Calculated properties

Formula & Theory & Remark & Result \\
\hline
crystal of SnSe grown at anion share 0.98 and a temperature of 500 °C, with sodium doping of 10^19.95 per cm³ & HSE (33% exact exchange) & - & acceptor transition level relative to the VBM 0.00300 eV \\
4H-SiC, doped with 10^20.25 cm⁻³ Al, grown at 2000 °C with anion share 1 and 10^−1 bar of hydrogen, annealed at 1200 °C & HSE06 with charged-cell correction & hydrogen from H2 or its compound with the anion, whichever gives it the lower chemical potential & acceptor transition level relative to the VBM 0.213 eV \\
Ga2O3, doped with 10^17 cm⁻³ N, grown at 900 °C with anion share 1 & VASP (PBEsol) & - & acceptor transition level relative to the VBM 0.902 eV \\
lithium-doped ZnO with a dopant concentration of 10^18 cm⁻³, annealed at 1000 °C after growth at 1050 °C, an anion share of 0.8 and a hydrogen partial pressure of 10^0 bar & VASP (PBEsol with hybrid band edges) & hydrogen from H2 or its compound with the anion, whichever gives it the lower chemical potential & acceptor transition level relative to the VBM 0.400 eV \\
CuAlO2:Mg ([Mg] = 10^20.3 cm⁻³, growth temperature 630 °C, anion share 0.6, Cu share 1) & VASP (PBEsol) & - & acceptor transition level relative to the VBM 0.541 eV \\
cubic-phase BN containing 10^18.2 Be atoms/cm³ after growth in 10^0 bar of hydrogen at 1400 °C (anion share 1) & VASP (PBEsol with hybrid band edges) & hydrogen from H2 or its compound with the anion, whichever gives it the lower chemical potential & acceptor transition level relative to the VBM 0.378 eV \\
crystal of CdTe grown at anion share 0.2 and a temperature of 420 °C, with arsenic doping of 10^17.4 per cm³ & HSE (33% exact exchange) with PBEsol spin-orbit shift & - & acceptor transition level relative to the VBM 0.0821 eV \\
crystal of GaSb grown at anion share 0.75 and a temperature of 700 °C, with zinc doping of 10^20.15 per cm³ & HSE (33% exact exchange) with PBEsol spin-orbit shift & - & acceptor transition level relative to the VBM 0.0106 eV \\
crystal of Cu2O grown at anion share 0.92 and a temperature of 1100 °C, with sodium doping of 10^18 per cm³ & HSE06 with PBEsol spin-orbit and vibrational shifts & - & acceptor transition level relative to the VBM 0.145 eV \\
WSe2, doped with 10^19.7 cm⁻³ Ta, grown at 1100 °C with anion share 0.3 & HSE06 with charged-cell correction & - & acceptor transition level relative to the VBM 0.151 eV \\
as-grown Si:Ga (Ga concentration 10^16.2 cm⁻³, growth at 450 °C) & HSE (25% exact exchange in Si, 33% in Ge) & - & acceptor transition level relative to the VBM 0.0513 eV \\
CuAlS2:Na ([Na] = 10^18.8 cm⁻³, growth temperature 650 °C, anion share 1, Cu share 1) & VASP (PBEsol with hybrid band edges) & - & acceptor transition level relative to the VBM 0.215 eV; log10 of the number of compensating elementary charges per cm³ 17.63; supersaturation (μ − μ_sat) -0.0524 eV \\
crystal of MoTe2 grown at anion share 0.35 and a temperature of 800 °C, with zirconium doping of 10^16.48 per cm³ & HSE06 with PBEsol spin-orbit shift & - & acceptor transition level relative to the VBM 0.131 eV \\
CuScO2, doped with 10^20.7 cm⁻³ Ca, grown at 1100 °C with anion share 1 and copper share 0.5 and 10^0 bar of hydrogen, annealed at 400 °C & VASP (PBEsol with hybrid band edges) & hydrogen from H2 or its compound with the anion, whichever gives it the lower chemical potential & acceptor transition level relative to the VBM 0.256 eV \\
as-grown Ge:Ga (Ga concentration 10^20.15 cm⁻³, growth at 780 °C) & HSE (25% exact exchange in Si, 33% in Ge) & - & acceptor transition level relative to the VBM 0.00983 eV \\
magnesium-doped GaN with a dopant concentration of 10^15 cm⁻³, annealed at 600 °C after growth at 600 °C, an anion share of 1 and a hydrogen partial pressure of 10^0 bar & HSE (33% exact exchange) & hydrogen from H2 or its compound with the anion, whichever gives it the lower chemical potential & acceptor transition level relative to the VBM 0.461 eV \\
GaAs, doped with 10^20 cm⁻³ Be, grown at 900 °C with anion share 0.65 & HSE (33% exact exchange) with PBEsol spin-orbit shift & - & acceptor transition level relative to the VBM 0.0205 eV \\
CuGaSe2:Be ([Be] = 10^15 cm⁻³, growth temperature 350 °C, anion share 1, Cu share 0.9) & HSE (33% exact exchange) & - & acceptor transition level relative to the VBM 0.0408 eV \\
magnesium-doped AlN with a dopant concentration of 10^16.7 cm⁻³, annealed at 800 °C after growth at 1050 °C, an anion share of 0.9 and a hydrogen partial pressure of 10^−2 bar & VASP (PBEsol) & hydrogen from H2 or its compound with the anion, whichever gives it the lower chemical potential & acceptor transition level relative to the VBM 0.253 eV \\
SnS with 35% SnSe, doped with 10^18.62 cm⁻³ Na, grown at 200 °C with anion share 1 & HSE (33% exact exchange) & - & acceptor transition level relative to the VBM 0.00196 eV \\
nitrogen-doped ZnSe with a dopant concentration of 10^16.5 cm⁻³, annealed at 550 °C after growth at 550 °C, an anion share of 0 and a hydrogen partial pressure of 10^0 bar & HSE (33% exact exchange) & - & acceptor transition level relative to the VBM 0.0820 eV \\
gallium-doped GeO2 with a dopant concentration of 10^15 cm⁻³, annealed at 900 °C after growth at 900 °C, an anion share of 1 and a hydrogen partial pressure of 10^0 bar & VASP (PBEsol with hybrid band edges) & hydrogen from H2 or its compound with the anion, whichever gives it the lower chemical potential & acceptor transition level relative to the VBM 0.178 eV \\
crystal of WS2 grown at anion share 0.6 and a temperature of 750 °C, with tantalum doping of 10^19.47 per cm³ & HSE06 with charged-cell correction & - & acceptor transition level relative to the VBM 0.189 eV \\
GaAs–AlAs mixed crystal with 45% AlAs and Be impurities at a density of 10^19 cm⁻³ (growth conditions: 900 °C, anion share 0.65) & HSE (33% exact exchange) with Kumagai-Oba correction & - & acceptor transition level relative to the VBM 0.0390 eV \\